DFT results

formula & symmetry & case & functional & remark & result \\
\hline
Hf$_4$S$_3$Se$_7$Sn & P3m1 & $\mathrm{Nb_{Hf}}$ (site 2 of 4), on 1 of 12 sublattice sites & rVV10 & doubtful: the moment doesn't fit the electron count, so bands are partly filled on this k-mesh & calculated electronic gap between occupied and empty levels 0.000 eV \\
CNb$_2$Se$_2$ & P$\bar{3}$m1 & neutral $\mathrm{Nb_{i}}$, relative to the pure elements, supercell of 35 atoms & LDA & doubtful: it includes the strain energy of another functional's geometry & defect formation energy 0.91 eV \\